Computed values

crystal, case, functional, remark, transition level above valence band of Si (+1/0) [eV]
silicon dangling bond with three oxygen back bonds near the interface between SiO2 and Si(001) (model 3), "depth in a-SiO2 = 3.6 Å, relative to interface 2", HISS, one site in one model; the same calculation in HSE06 missed its lab check, 0.28